DFT results

- Ni3Cu3Sn2 (space group Pmm2): PET-OMat-S (machine-learned potential) frequency of the lowest Γ-point optical mode (negative values denote imaginary frequencies) 93.90 cm⁻¹
- wurtzite GaSb (space group P63mc): WC frequency of the lowest Γ-point optical mode (negative values denote imaginary frequencies) 34.88 cm⁻¹
- B2AlN3 (space group R3): PBE frequency of the lowest Γ-point optical mode (negative values denote imaginary frequencies) 256.0 cm⁻¹, ⟨ε_∞⟩ 4.766, polarization-averaged long-wavelength refractive index 2.183, birefringence n_∥ − n_⊥ relative to the optic axis 0.018
- Li2PbSb2O7 (space group I4/mmm): MACE-MPA-0 (machine-learned potential) frequency of the lowest Γ-point optical mode (negative values denote imaginary frequencies) 17.34 cm⁻¹
- Ni7Sn4 (space group P-6m2): PET-OMat-S (machine-learned potential) frequency of the lowest Γ-point optical mode (negative values denote imaginary frequencies) 50.17 cm⁻¹
- PbSe, sheet: r2SCAN frequency of the lowest Γ-point optical mode (negative values denote imaginary frequencies) 33.70 cm⁻¹
- L12 Ni3Ge, at a pressure of 4 GPa: PET-OMAD-S (machine-learned potential) frequency of the lowest Γ-point optical mode (negative values denote imaginary frequencies) 179.6 cm⁻¹
- SrHfSe6, sheet: PET-MAD-S 1.6 (machine-learned potential) frequency of the lowest Γ-point optical mode (negative values denote imaginary frequencies) 33.11 cm⁻¹
- BiTiO3 (space group R-3c): PBEsol frequency of the lowest Γ-point optical mode (negative values denote imaginary frequencies) 64.32 cm⁻¹
- GeSi7 (space group Amm2), at a pressure of 4.5 GPa: Tersoff (force field) frequency of the lowest Γ-point optical mode (negative values denote imaginary frequencies) 135.3 cm⁻¹
- RbInH4 (space group I-4m2): MACE-MPA-0+D3(BJ) (machine-learned potential) frequency of the lowest Γ-point optical mode (negative values denote imaginary frequencies) -140.6 cm⁻¹
- LaLuO3 (space group P3m1): SevenNet-l3i5 (machine-learned potential) frequency of the lowest Γ-point optical mode (negative values denote imaginary frequencies) 89.49 cm⁻¹
- Hf2ZrS2Se4, sheet: r2SCAN frequency of the lowest Γ-point optical mode (negative values denote imaginary frequencies) 53.93 cm⁻¹
- RbScO2 (space group R-3m): LDA frequency of the lowest Γ-point optical mode (negative values denote imaginary frequencies) 97.24 cm⁻¹
- PbCl2, sheet: PBEsol frequency of the lowest Γ-point optical mode (negative values denote imaginary frequencies) 83.12 cm⁻¹
- GaInAs2 (space group P3m1), lattice fixed to that of GaInP2: PET-OMAD-S (machine-learned potential) frequency of the lowest Γ-point optical mode (negative values denote imaginary frequencies) 15.67 cm⁻¹
- CsLu2CAs (space group P4mm): PBEsol frequency of the lowest Γ-point optical mode (negative values denote imaginary frequencies) 44.14 cm⁻¹
- HgZn2S2Se (space group P3m1): Stillinger-Weber (force field) frequency of the lowest Γ-point optical mode (negative values denote imaginary frequencies) 60.07 cm⁻¹
- cubic perovskite MgTiO3, at a pressure of 8 GPa: r2SCAN frequency of the lowest Γ-point optical mode (negative values denote imaginary frequencies) -254.6 cm⁻¹
- Pb2SSe (space group P3m1): PBE frequency of the lowest Γ-point optical mode (negative values denote imaginary frequencies) 39.67 cm⁻¹
- In4P3As (space group Cm): GFN1-xTB (tight binding) frequency of the lowest Γ-point optical mode (negative values denote imaginary frequencies) 32.78 cm⁻¹
- In3AlGa2P6 (space group P31m): r2SCAN frequency of the lowest Γ-point optical mode (negative values denote imaginary frequencies) 68.74 cm⁻¹
- SmMn2Si2 (space group I4/mmm): PBEsol frequency of the lowest Γ-point optical mode (negative values denote imaginary frequencies) 153.2 cm⁻¹
- MoSTe (space group R3m): rVV10 frequency of the lowest Γ-point optical mode (negative values denote imaginary frequencies) 152.7 cm⁻¹